Simulation summary

- a-InZnO (In:Zn = 2:1), O atom (neighbours Zn at 1.96 Å (which has 4 O), In at 2.16 Å (5 O), In at 2.31 Å (5 O), In at 2.38 Å (6 O); 2.37 Å from the defect) at an O vacancy (charge +2; the missing O was bonded to 4 In; nearest metals In at 2.0 Å, In at 2.1 Å, In at 2.3 Å, In at 2.6 Å and In at 3.4 Å), broadening of 1 eV, energy axis shifted so the ZnO peak matches experiment: r2SCAN with half a core hole (remark: such values missed their lab check; a learned potential made the glass) onset of the O K-edge absorption (where the cross-section reaches 0.25 Mb) 530.79 eV, centroid of the O K-edge absorption (over 528 to 548 eV) 538.09 eV, peak energy of the O K-edge absorption (1st of 4 peaks) 534.0 eV, peak energy of the O K-edge absorption (2nd of 4 peaks) 535.3 eV, peak energy of the O K-edge absorption (3rd of 4 peaks) 537.4 eV, peak energy of the O K-edge absorption (4th of 4 peaks) 543.8 eV
- amorphous In-Ga oxide (In:Ga = 2:1), O atom (of a hydroxyl; neighbours In at 2.10 Å (which has 6 O), In at 2.12 Å (6 O); H at 0.982 Å; 0.98 Å from the defect) at interstitial H (charge +1; as a hydroxyl; nearest metals In at 2.5 Å, In at 2.5 Å, In at 2.6 Å, In at 2.9 Å and Ga at 3.0 Å), 1 eV broadening, energy scale calibrated to ZnO's measured peak: r2SCAN with a full core hole (remark: such values missed their lab check; a learned potential made the glass) onset of the O K-edge absorption (where the cross-section reaches 0.25 Mb) 533.11 eV, centroid of the O K-edge absorption (over 528 to 548 eV) 539.48 eV, peak energy of the O K-edge absorption (1st of 4 peaks) 534.3 eV, peak energy of the O K-edge absorption (2nd of 4 peaks) 538.4 eV, peak energy of the O K-edge absorption (3rd of 4 peaks) 541.6 eV, peak energy of the O K-edge absorption (4th of 4 peaks) 546.6 eV
- In-Ga-Zn oxide (amorphous, 1:4:1 metal atomic ratio), O atom (neighbours Ga at 1.91 Å (which has 6 O), Zn at 1.99 Å (5 O), In at 2.10 Å (6 O)), pristine structure from quench run 4, 1 eV line broadening, absolute energy scale set by the measured peak of ZnO: r2SCAN with a full core hole (remark: such values missed their lab check; a learned potential made the glass) onset of the O K-edge absorption (where the cross-section reaches 0.25 Mb) 531.71 eV, centroid of the O K-edge absorption (over 528 to 548 eV) 538.59 eV, peak energy of the O K-edge absorption (1st of 3 peaks) 534.1 eV, peak energy of the O K-edge absorption (2nd of 3 peaks) 537.7 eV, peak energy of the O K-edge absorption (3rd of 3 peaks) 540.3 eV
- a-GaZnO (Ga:Zn = 2:1), O atom (neighbours Ga at 1.82 Å (which has 4 O), Ga at 1.84 Å (4 O), Zn at 2.05 Å (4 O)), pristine structure from quench run 4, 1 eV line broadening, absolute energy scale set by the measured peak of ZnO: r2SCAN with half a core hole (remark: such values missed their lab check; a learned potential made the glass) onset of the O K-edge absorption (where the cross-section reaches 0.25 Mb) 532.82 eV, centroid of the O K-edge absorption (over 528 to 548 eV) 539.16 eV, peak energy of the O K-edge absorption (1st of 2 peaks) 538.4 eV, peak energy of the O K-edge absorption (2nd of 2 peaks) 544.2 eV
- amorphous In-Ga oxide (In:Ga = 1:2), O atom (neighbours Ga at 1.83 Å (which has 4 O), In at 2.08 Å (5 O), In at 2.20 Å (6 O)), defect-free, quenched sample 3, 1 eV broadening, energy scale calibrated to ZnO's measured peak: r2SCAN with a full core hole (remark: such values missed their lab check; a learned potential made the glass) onset of the O K-edge absorption (where the cross-section reaches 0.25 Mb) 531.89 eV, centroid of the O K-edge absorption (over 528 to 548 eV) 538.29 eV, peak energy of the O K-edge absorption (1st of 2 peaks) 533.6 eV, peak energy of the O K-edge absorption (2nd of 2 peaks) 537.3 eV
- amorphous In-Ga-Zn oxide (In:Ga:Zn = 3:1:1), O atom (of those within 4 Å) whose 1s level changes most at an O vacancy (charge 0): r2SCAN with a full core hole (remark: such values missed their lab check; a learned potential made the glass; some sites may ionize in a larger cell; some sites aren't minima in HSE06; some sites include a lasting rearrangement of the glass) onset of the O K-edge absorption (where the cross-section reaches 0.25 Mb, with 1 eV broadening, calibrated to ZnO's measured peak, mean over 31 sites) 531.54 eV, onset of the O K-edge absorption (where the cross-section reaches 0.25 Mb, with 1 eV broadening, calibrated to ZnO's measured peak, lowest of 31 sites) 529.81 eV, onset of the O K-edge absorption (where the cross-section reaches 0.25 Mb, with 1 eV broadening, calibrated to ZnO's measured peak, highest of 31 sites) 532.52 eV, scatter (1σ) of the onset of the O K-edge absorption (over 31 sites) 0.64 eV, onset of the O K-edge absorption (where the cross-section reaches 0.25 Mb, with 1 eV broadening, calibrated to ZnO's measured peak, mean over the 3 sites where it's bonded to 2 In and 1 Ga) 531.54 eV, onset of the O K-edge absorption (where the cross-section reaches 0.25 Mb, with 1 eV broadening, calibrated to ZnO's measured peak, mean over the 3 sites where it's bonded to 2 In, 1 Ga and 1 Zn) 531.84 eV
- a-InZnO (In:Zn = 5:1), O atom (of a hydroxyl; neighbours In at 2.16 Å (which has 6 O), In at 2.25 Å (5 O); H at 0.981 Å; 0.98 Å from the defect) at interstitial H (charge +1; as a hydroxyl; nearest metals In at 2.6 Å, In at 2.6 Å, In at 2.6 Å, In at 2.8 Å and In at 3.4 Å), broadening of 1 eV, energy axis shifted so the ZnO peak matches experiment: r2SCAN with a full core hole (remark: such values missed their lab check; a learned potential made the glass) onset of the O K-edge absorption (where the cross-section reaches 0.25 Mb) 532.95 eV, centroid of the O K-edge absorption (over 528 to 548 eV) 539.17 eV, peak energy of the O K-edge absorption (1st of 3 peaks) 536.1 eV, peak energy of the O K-edge absorption (2nd of 3 peaks) 538.8 eV, peak energy of the O K-edge absorption (3rd of 3 peaks) 545.3 eV
- amorphous In-Ga-Zn oxide (In:Ga:Zn = 1:1:4), O atom (neighbours Zn at 1.89 Å (which has 4 O), Zn at 1.94 Å (4 O), Zn at 1.95 Å (4 O)), defect-free, quenched sample 6, 1 eV broadening, energy scale calibrated to ZnO's measured peak: LAK with a full core hole on r2SCAN geometries (remark: such values missed their lab check; a learned potential made the glass) onset of the O K-edge absorption (where the cross-section reaches 0.25 Mb) 531.42 eV, centroid of the O K-edge absorption (over 528 to 548 eV) 538.59 eV, peak energy of the O K-edge absorption (1st of 4 peaks) 533.4 eV, peak energy of the O K-edge absorption (2nd of 4 peaks) 536.2 eV, peak energy of the O K-edge absorption (3rd of 4 peaks) 541.2 eV, peak energy of the O K-edge absorption (4th of 4 peaks) 545.9 eV
- In-Ga-Zn oxide (amorphous, 1:3:6 metal atomic ratio), O atom (neighbours Ga at 1.84 Å (which has 4 O), Zn at 1.84 Å (3 O), Ga at 1.87 Å (4 O); 3.2 Å from the defect) at an O vacancy (charge +2; the missing O was bonded to 2 Ga and 1 Zn; nearest metals Ga at 1.8 Å, Zn at 1.9 Å, Ga at 2.7 Å, In at 3.1 Å and Zn at 3.1 Å), broadening of 1 eV, energy axis shifted so the ZnO peak matches experiment: r2SCAN with a full core hole (remark: such values missed their lab check; a learned potential made the glass) onset of the O K-edge absorption (where the cross-section reaches 0.25 Mb) 532.66 eV, centroid of the O K-edge absorption (over 528 to 548 eV) 539.08 eV, peak energy of the O K-edge absorption (1st of 4 peaks) 535.2 eV, peak energy of the O K-edge absorption (2nd of 4 peaks) 537.6 eV, peak energy of the O K-edge absorption (3rd of 4 peaks) 540.8 eV, peak energy of the O K-edge absorption (4th of 4 peaks) 545.4 eV
- a-GaZnO (Ga:Zn = 5:1), O atom (neighbours Ga at 1.88 Å (which has 4 O), Ga at 1.90 Å (5 O), Ga at 1.91 Å (4 O); 2.16 Å from the defect) at an O vacancy (charge +2; the missing O was bonded to 2 Ga and 1 Zn; nearest metals Ga at 2.1 Å, Ga at 2.5 Å, Zn at 2.6 Å, Ga at 2.9 Å and Ga at 3.3 Å), broadening of 1 eV, energy axis shifted so the ZnO peak matches experiment: LAK with a full core hole on r2SCAN geometries (remark: such values missed their lab check; a learned potential made the glass; includes a lasting rearrangement of the glass) onset of the O K-edge absorption (where the cross-section reaches 0.25 Mb) 533.09 eV, centroid of the O K-edge absorption (over 528 to 548 eV) 538.36 eV, peak energy of the O K-edge absorption (1st of 2 peaks) 534.9 eV, peak energy of the O K-edge absorption (2nd of 2 peaks) 537.7 eV
- In-Ga-Zn oxide (amorphous, 1:2:1 metal atomic ratio), O atom (neighbours Ga at 1.87 Å (which has 4 O), Zn at 1.92 Å (4 O), Zn at 1.97 Å (4 O), Zn at 2.06 Å (4 O)), pristine structure from quench run 7, 1 eV line broadening, absolute energy scale set by the measured peak of ZnO: r2SCAN with a full core hole (remark: such values missed their lab check; a learned potential made the glass) onset of the O K-edge absorption (where the cross-section reaches 0.25 Mb) 533.02 eV, centroid of the O K-edge absorption (over 528 to 548 eV) 538.50 eV, peak energy of the O K-edge absorption (the only peak) 536.2 eV
- amorphous In-Ga-Zn oxide (In:Ga:Zn = 2:2:1), O atom (neighbours Zn at 1.89 Å (which has 4 O), In at 2.03 Å (5 O), In at 2.17 Å (6 O)), defect-free, quenched sample 6, 1 eV broadening, energy scale calibrated to ZnO's measured peak: LAK with a full core hole on r2SCAN geometries (remark: such values missed their lab check; a learned potential made the glass) onset of the O K-edge absorption (where the cross-section reaches 0.25 Mb) 531.01 eV, centroid of the O K-edge absorption (over 528 to 548 eV) 538.28 eV, peak energy of the O K-edge absorption (1st of 3 peaks) 533.2 eV, peak energy of the O K-edge absorption (2nd of 3 peaks) 536.4 eV, peak energy of the O K-edge absorption (3rd of 3 peaks) 542.7 eV
- amorphous In-Ga-Zn oxide (In:Ga:Zn = 1:1:2), O atom (neighbours Ga at 1.86 Å (which has 4 O), Zn at 1.94 Å (4 O), Zn at 2.01 Å (4 O), In at 2.32 Å (6 O)), defect-free, quenched sample 7, 1 eV broadening, energy scale calibrated to ZnO's measured peak: r2SCAN with half a core hole (remark: such values missed their lab check; a learned potential made the glass) onset of the O K-edge absorption (where the cross-section reaches 0.25 Mb) 532.76 eV, centroid of the O K-edge absorption (over 528 to 548 eV) 538.86 eV, peak energy of the O K-edge absorption (1st of 2 peaks) 534.9 eV, peak energy of the O K-edge absorption (2nd of 2 peaks) 538.0 eV
- amorphous In-Ga-Zn oxide (In:Ga:Zn = 4:2:3), O atom (neighbours Ga at 1.86 Å (which has 4 O), In at 2.18 Å (6 O), In at 2.18 Å (6 O)), defect-free, quenched sample 5, 1 eV broadening, energy scale calibrated to ZnO's measured peak: LAK with a full core hole on r2SCAN geometries (remark: such values missed their lab check; a learned potential made the glass) onset of the O K-edge absorption (where the cross-section reaches 0.25 Mb) 532.00 eV, centroid of the O K-edge absorption (over 528 to 548 eV) 538.20 eV, peak energy of the O K-edge absorption (1st of 4 peaks) 533.5 eV, peak energy of the O K-edge absorption (2nd of 4 peaks) 536.7 eV, peak energy of the O K-edge absorption (3rd of 4 peaks) 538.9 eV, peak energy of the O K-edge absorption (4th of 4 peaks) 543.5 eV
- underdense amorphous InGaZnO4 of density 5.53 g/cm³, O atom (of a hydroxyl; neighbours Zn at 2.05 Å (which has 4 O), In at 2.16 Å (6 O), In at 2.57 Å (6 O); H at 0.968 Å; 0.97 Å from the defect) at interstitial H (charge +1; as a hydroxyl; nearest metals Zn at 2.4 Å, In at 2.6 Å, In at 2.7 Å, Ga at 2.9 Å and In at 3.4 Å), broadening of 1 eV, energy axis shifted so the ZnO peak matches experiment: r2SCAN with half a core hole (remark: such values missed their lab check; a learned potential made the glass; includes a lasting rearrangement of the glass) onset of the O K-edge absorption (where the cross-section reaches 0.25 Mb) 533.15 eV, centroid of the O K-edge absorption (over 528 to 548 eV) 539.95 eV, peak energy of the O K-edge absorption (1st of 3 peaks) 536.0 eV, peak energy of the O K-edge absorption (2nd of 3 peaks) 538.3 eV, peak energy of the O K-edge absorption (3rd of 3 peaks) 540.5 eV
- amorphous In-Ga-Zn oxide (In:Ga:Zn = 2:1:2), O atom (of a hydroxyl; neighbours Zn at 1.99 Å (which has 4 O), Ga at 2.05 Å (6 O), Zn at 2.08 Å (5 O); H at 0.969 Å; 0.97 Å from the defect) at interstitial H (charge +1; as a hydroxyl; nearest metals Zn at 2.3 Å, Ga at 2.5 Å, Zn at 2.5 Å, In at 2.7 Å and Ga at 2.9 Å), 1 eV broadening, energy scale calibrated to ZnO's measured peak: r2SCAN with a full core hole (remark: such values missed their lab check; a learned potential made the glass) onset of the O K-edge absorption (where the cross-section reaches 0.25 Mb) 533.64 eV, centroid of the O K-edge absorption (over 528 to 548 eV) 539.68 eV, peak energy of the O K-edge absorption (1st of 4 peaks) 535.7 eV, peak energy of the O K-edge absorption (2nd of 4 peaks) 540.2 eV, peak energy of the O K-edge absorption (3rd of 4 peaks) 542.5 eV, peak energy of the O K-edge absorption (4th of 4 peaks) 546.6 eV
- In-Ga-Zn oxide (amorphous, 2:1:3 metal atomic ratio), O atom (neighbours Ga at 1.93 Å (which has 4 O), In at 2.08 Å (5 O), In at 2.23 Å (6 O); 1.95 Å from the defect) at an O vacancy (charge +2; the missing O was bonded to 3 In and 1 Zn; nearest metals In at 2.1 Å, In at 2.4 Å, In at 2.7 Å, Zn at 2.8 Å and Zn at 3.4 Å), broadening of 1 eV, energy axis shifted so the ZnO peak matches experiment: r2SCAN with half a core hole (remark: such values missed their lab check; a learned potential made the glass; includes a lasting rearrangement of the glass) onset of the O K-edge absorption (where the cross-section reaches 0.25 Mb) 531.06 eV, centroid of the O K-edge absorption (over 528 to 548 eV) 538.48 eV, peak energy of the O K-edge absorption (1st of 4 peaks) 533.0 eV, peak energy of the O K-edge absorption (2nd of 4 peaks) 538.3 eV, peak energy of the O K-edge absorption (3rd of 4 peaks) 542.4 eV, peak energy of the O K-edge absorption (4th of 4 peaks) 545.5 eV
- In-Ga-Zn oxide (amorphous, 5:1:6 metal atomic ratio), O atom (neighbours Zn at 1.88 Å (which has 3 O), In at 2.06 Å (4 O), In at 2.12 Å (5 O); 2.43 Å from the defect) at an O vacancy (charge +2; the missing O was bonded to 3 In and 1 Ga; nearest metals In at 2.4 Å, In at 2.5 Å, Ga at 2.6 Å, In at 2.8 Å and Zn at 3.4 Å), broadening of 1 eV, energy axis shifted so the ZnO peak matches experiment: r2SCAN with half a core hole (remark: such values missed their lab check; a learned potential made the glass) onset of the O K-edge absorption (where the cross-section reaches 0.25 Mb) 531.14 eV, centroid of the O K-edge absorption (over 528 to 548 eV) 538.52 eV, peak energy of the O K-edge absorption (1st of 3 peaks) 533.6 eV, peak energy of the O K-edge absorption (2nd of 3 peaks) 538.3 eV, peak energy of the O K-edge absorption (3rd of 3 peaks) 543.9 eV
- amorphous In-Ga-Zn oxide (In:Ga:Zn = 2:3:1), O atom (of a hydroxyl; neighbours In at 2.09 Å (which has 6 O), Ga at 2.15 Å (5 O), In at 2.29 Å (6 O); H at 0.978 Å; 0.98 Å from the defect) at interstitial H (charge +1; as a hydroxyl; nearest metals Ga at 2.5 Å, In at 2.6 Å, Ga at 2.7 Å, In at 2.9 Å and Ga at 2.9 Å), 1 eV broadening, energy scale calibrated to ZnO's measured peak: LAK with a full core hole on r2SCAN geometries (remark: such values missed their lab check; a learned potential made the glass) onset of the O K-edge absorption (where the cross-section reaches 0.25 Mb) 533.88 eV, centroid of the O K-edge absorption (over 528 to 548 eV) 539.40 eV, peak energy of the O K-edge absorption (1st of 2 peaks) 535.5 eV, peak energy of the O K-edge absorption (2nd of 2 peaks) 538.0 eV
- a-GaZnO (Ga:Zn = 1:2), O atom (of a hydroxyl; neighbours Ga at 1.87 Å (which has 4 O), Zn at 2.08 Å (4 O), Zn at 2.20 Å (4 O); H at 0.974 Å; 0.97 Å from the defect) at interstitial H (charge +1; as a hydroxyl; nearest metals Zn at 2.5 Å, Ga at 2.5 Å, Zn at 2.6 Å, Zn at 2.9 Å and Zn at 3.1 Å), broadening of 1 eV, energy axis shifted so the ZnO peak matches experiment: LAK with a full core hole on r2SCAN geometries (remark: such values missed their lab check; a learned potential made the glass) onset of the O K-edge absorption (where the cross-section reaches 0.25 Mb) 533.88 eV, centroid of the O K-edge absorption (over 528 to 548 eV) 539.33 eV, peak energy of the O K-edge absorption (1st of 2 peaks) 536.7 eV, peak energy of the O K-edge absorption (2nd of 2 peaks) 539.3 eV
- In-Ga-Zn oxide (amorphous, 3:2:1 metal atomic ratio), O atom (neighbours Ga at 1.81 Å (which has 4 O), In at 2.11 Å (5 O), In at 2.16 Å (6 O)), pristine structure from quench run 3, 1 eV line broadening, absolute energy scale set by the measured peak of ZnO: r2SCAN with half a core hole (remark: such values missed their lab check; a learned potential made the glass) onset of the O K-edge absorption (where the cross-section reaches 0.25 Mb) 532.03 eV, centroid of the O K-edge absorption (over 528 to 548 eV) 538.67 eV, peak energy of the O K-edge absorption (1st of 3 peaks) 534.5 eV, peak energy of the O K-edge absorption (2nd of 3 peaks) 537.4 eV, peak energy of the O K-edge absorption (3rd of 3 peaks) 539.2 eV
- a-GaZnO (Ga:Zn = 1:1), O atom (neighbours Ga at 1.81 Å (which has 4 O), Zn at 1.89 Å (4 O), Ga at 1.90 Å (3 O); 2.96 Å from the defect) at an O vacancy (charge 0; the missing O was bonded to 1 Ga and 2 Zn; nearest metals Ga at 1.5 Å, Zn at 1.8 Å, Zn at 2.1 Å, Ga at 2.8 Å and Ga at 3.3 Å), broadening of 1 eV, energy axis shifted so the ZnO peak matches experiment: LAK with a full core hole on r2SCAN geometries (remark: such values missed their lab check; a learned potential made the glass) onset of the O K-edge absorption (where the cross-section reaches 0.25 Mb) 532.12 eV, centroid of the O K-edge absorption (over 528 to 548 eV) 538.80 eV, peak energy of the O K-edge absorption (1st of 3 peaks) 535.4 eV, peak energy of the O K-edge absorption (2nd of 3 peaks) 539.2 eV, peak energy of the O K-edge absorption (3rd of 3 peaks) 546.3 eV
- a-InZnO (In:Zn = 1:2), O atom (neighbours Zn at 1.93 Å (which has 4 O), Zn at 1.98 Å (4 O), Zn at 2.05 Å (4 O), In at 2.23 Å (6 O)), pristine structure from quench run 4, 1 eV line broadening, absolute energy scale set by the measured peak of ZnO: LAK with a full core hole on r2SCAN geometries (remark: such values missed their lab check; a learned potential made the glass) onset of the O K-edge absorption (where the cross-section reaches 0.25 Mb) 531.96 eV, centroid of the O K-edge absorption (over 528 to 548 eV) 538.41 eV, peak energy of the O K-edge absorption (1st of 2 peaks) 534.9 eV, peak energy of the O K-edge absorption (2nd of 2 peaks) 545.3 eV
- In-Ga-Zn oxide (amorphous, 10:1:1 metal atomic ratio), O atom (neighbours Ga at 1.80 Å (which has 4 O), In at 2.07 Å (6 O), In at 2.10 Å (6 O)), pristine structure from quench run 6, 1 eV line broadening, absolute energy scale set by the measured peak of ZnO: LAK with a full core hole on r2SCAN geometries (remark: such values missed their lab check; a learned potential made the glass) onset of the O K-edge absorption (where the cross-section reaches 0.25 Mb) 532.50 eV, centroid of the O K-edge absorption (over 528 to 548 eV) 538.41 eV, peak energy of the O K-edge absorption (1st of 4 peaks) 534.4 eV, peak energy of the O K-edge absorption (2nd of 4 peaks) 536.2 eV, peak energy of the O K-edge absorption (3rd of 4 peaks) 540.5 eV, peak energy of the O K-edge absorption (4th of 4 peaks) 545.3 eV